Si at the [1-100](11-23) STGB in hcp Ru (tilt axis [1-100], boundary plane (11-23)), one solute atom per 0.83 nm² | GGA-PBEsol (remark: the same calculation in r2SCAN missed its lab check) | solute segregation energy to the lowest-energy site from a substitutional site in bulk Ru (negative if bound): -1.06 eV
Ti segregant at the N-terminated Ru(0001)/TiN(111) coincidence interface, substituting for Ru 0.8 Å from the interface plane, one solute atom per 1.01 nm², matched at 16:13 surface cells, rotated by 13.9°, TiN strained by 0.3% and 0.3% | r²SCAN (remark: not checked against measurements; an idealized interface, with no sites tried inside the TiN) | impurity segregation energy with respect to the substitutional position in bulk Ru (negative = attractive): -2.16 eV